DFT results

Crystal, Symmetry, System, Functional, Remark, Result
alpha-quartz-type GaAsO₄, -, "neutral O vacancy, O-rich growth conditions, 6c site at fractional coordinates (0.1, 0.7, 0.79)", r2SCAN, -, energy of formation 2.86 eV
ordered CuGa₀.₅Al₁.₅(100), "P4̄m2, #115", "terminated by a half-occupied layer of CuGaAl, with CuAl₂ beneath", r2SCAN, -, direction-averaged surface stress (tensile positive) 0.3 N/m
Pd₃Ga₇(110), "Im3̄m, #229", "terminated by a half-occupied layer of Ga, with Pd beneath", r2SCAN, -, displacement of surface gallium atoms away from the middle of the slab -0.35 Å
Rb₂AgCl₃(101), "Pnma, #62", "Rb-terminated, with Cl, Cl and Cl beneath, from the bulk band edges", HSE06, -, electron affinity χ 1.05 eV
GaTeCl, "Pnnm, #58", native Cl interstitial, r2SCAN+rVV10 with HSE06 band edges, -, E(-/+) - E_VBM 1.18 eV; E_CBM - E(-/+) 1.85 eV
Cu₂CdSiTe₂S₂, "Fmm2, #42", Tb atom occupying a Cd lattice site, HSE06, 4f levels left out, E(0/+) - E_VBM 1.15 eV; donor ionization energy (0/+) 0.02 eV
diamond-cubic Si, -, "vacancy-mediated C diffusion on the Si sublattice, neutral charge state, unpaired electrons: 2", RPA+ on HSE06's orbitals, "If the spin changes on the way, to 0 unpaired electrons, the barrier in r2SCAN could be as low as 2.46 eV; If the spin changes on the way, to 0 unpaired electrons, the barrier in HSE06 could be as low as 2.37 eV; The program warned of gap_may_close and lost_moment; this method missed its lab check", barrier to long-range migration in 3D 2.47 eV
InGaZnO₄, "P2/m, #10", "F interstitial complexed with an Al atom occupying a Ga lattice site, atomically ordered alloy", HSE06, Al_Ga–F_i can rearrange into a lower defect, spin magnetic moment in the +2 charge state 3 μ_B; spin magnetic moment in the 0 charge state 1 μ_B; spin magnetic moment in the -1 charge state 0 μ_B
Nb₂C(011̄1), "P3̄m1, #164", "Nb-terminated, with C beneath", r2SCAN, -, direction-averaged surface stress (tensile positive) 2.6 N/m
Y₃Mg₃Ir₂Pd(112̄0), "P6̄2m, #189", "terminated by 2 Mg, with Ir₂Pd beneath and, on the other side, Mg-terminated, with 2 Y beneath", r2SCAN, -, average surface formation energy 1.16 J m⁻²; mean tensile surface stress averaged over in-plane directions 1.8 N/m
Cu₂SiTe₃, "Cc, #9", "Te-on-Si antisite defect, at the allowed chemical potentials that minimize its formation energy", r2SCAN+rVV10 with HSE06 band edges, further charges may be stable, formation energy ΔE_f with the Fermi level at the center of the bandgap 1.59 eV
ordered Ba₀.₅Sr₀.₅O, "R3̄m, #166", "Ba-on-Sr antisite defect, at the allowed chemical potentials that minimize its formation energy", r2SCAN with HSE06 band edges, -, formation energy ΔE_f with the Fermi level at the center of the bandgap 0.25 eV
SrZr0.875Sn0.125O3, I4/mcm, random alloy, r2SCAN, "The cell didn't keep the structure that is given, since the atoms of one kind of site moved 0.36 Å together, so its values are those of a distorted form", average Zr–O bond length 2.10 Å; average Sn–O bond length 2.07 Å
cubic Laves phase NbBe₂(100), -, "Nb-terminated, with 2 Be beneath", r2SCAN, -, workfunction 3.31 eV
Zn2SnSiAs4, I-4, "(110) surface, ending in As over ZnSi, from the bulk band edges", HSE06, -, VBM depth below vacuum 5.46 eV
Y₃Pd₃InAl₂(010), "Amm2, #38", "terminated by a half-occupied layer of YPdIn, with Al beneath", r2SCAN, -, workfunction 3.74 eV
baddeleyite-type HfO₂, -, F interstitial complexed with a C atom occupying an O lattice site, PBE0, the host may rearrange around C_O–F_i(-1); C_O–F_i can rearrange into a lower defect; F_i can rearrange into a lower defect, pairing energy (positive if bound) for C_{O}⁰ + Fᵢ⁻ → (C_{O}–Fᵢ)⁻ 1.49 eV
AgCd₂AlS₄, "I4̄2m, #121", "Li atom occupying a Cd lattice site, at the allowed chemical potentials that minimize its formation energy", r2SCAN with HSE06 band edges, further charges may be stable, formation energy ΔE_f with the Fermi level at the center of the bandgap 0.26 eV
Sc₂TiRh₅B₂(110), "P4/mbm, #127", "terminated by a half-occupied layer of Ti, with ScRh₂ beneath", r2SCAN, -, displacement of surface titanium atoms away from the middle of the slab -0.14 Å
Sc₃CoC₄(100), "Immm, #71", "Sc₃CoC₄-terminated, with Sc₃CoC₄ beneath", r2SCAN, -, displacement of surface carbon atoms away from the middle of the slab -0.19 Å; displacement of surface scandium atoms away from the middle of the slab -0.01 Å; displacement of surface cobalt atoms away from the middle of the slab -0.26 Å
Ag₂CdSiSe₂S₂(110), "C2, #5", "terminated by a half-occupied layer of Cd, with Se beneath, from the bulk band edges", HSE06, -, electron affinity χ 4.20 eV
MgSnO₃, "R3c, #161", native Sn interstitial, DD-RSH-CAM, -, E(3+/4+) - E_VBM 4.60 eV; E_CBM - E(3+/4+) 0.96 eV
SmAuGe(0001), "P6₃mc, #186", "Au-terminated, with Ge beneath and, on the other side, Sm-terminated, with Ge beneath", r2SCAN, -, average surface formation energy 1.42 J m⁻²; mean tensile surface stress averaged over in-plane directions 0.5 N/m
BaY2Si2O7F2, P-1, "O vacancy, site 2i at 0.29 0.55 0.64, in the growth that favours it most", r2SCAN with HSE06 band edges, further charges may be stable, formation energy at the VBM for charge state +2 -5.56 eV; formation energy at the VBM for charge state +1 -1.75 eV; formation energy at the VBM for charge state 0 1.45 eV; formation energy at the VBM for charge state -1 7.58 eV
SnTe₃O₈, "Ia3̄, #206", "C atom occupying an O lattice site, 16c (0.17, 0.17, 0.17)", r2SCAN with HSE06 band edges, further charges may be stable, 0–0 transition energy for hole capture starting from charge state -2 2.66 eV; relaxation energy for hole capture in charge state -2 1.14 eV; average phonon energy ⟨ħω⟩ for hole trapping at a defect of charge -2 47 meV; lower bound on the HR factor for hole capture at charge -2 24.4; classical energy barrier for hole capture by multiphonon emission at charge -2 0.51 eV; vertical emission energy for radiative hole capture by the -2 state 1.53 eV
SrIn₂Se₄(010), "Fddd, #70", "terminated by a half-occupied layer of Sr, with Se, In₂Se₂, Se, Sr and Se beneath", r2SCAN+rVV10, -, average surface formation energy 0.55 J m⁻²; E − E_VBM of occupied surface states 0.44 eV; mean tensile surface stress averaged over in-plane directions -0.2 N/m
BaNiPdO₄(101), "Imma, #74", "terminated by a half-occupied layer of Ni, with Ba beneath", r2SCAN+U, -, displacement of surface nickel atoms away from the middle of the slab -0.71 Å
rhombohedral LaGaO3, R-3c, Mg on Ga's site, r2SCAN with HSE06 band edges, -, no. of unpaired electrons for defect charge +1 0.00; no. of unpaired electrons for defect charge 0 1; no. of unpaired electrons for defect charge -1 0.00
orthorhombic Si₂N₂O, "Cmc2₁, #36", "W interstitial migration, 2+ charge state, unpaired electrons: 2", HSE06, "If the spin changes on the way, to 4 unpaired electrons, the barrier in r2SCAN could be as low as 0.76 eV; If the spin changes on the way, to 4 unpaired electrons, the barrier in HSE06 could be as low as 0.77 eV", [0 0 1] migration barrier 0.99 eV
SrCaF4, R-3m, "interstitial F, in the growth that favours it most", r2SCAN with HSE06 band edges, -, formation energy ΔE_f with the Fermi level at the center of the bandgap -0.93 eV
Cd₂ZnTe₂Se(310), "Cmc2₁, #36", "CdTe-terminated, with CdZnTeSe beneath, from the bulk band edges", r2SCAN+rVV10, -, electron affinity χ 4.30 eV
beta-Y2Si2O7, C2/m, Si vacancy, r2SCAN with HSE06 band edges, further charges may be stable, no. of unpaired electrons for defect charge +1 1; no. of unpaired electrons for defect charge 0 0.00; no. of unpaired electrons for defect charge -1 1; no. of unpaired electrons for defect charge -2 0.00; no. of unpaired electrons for defect charge -4 0.00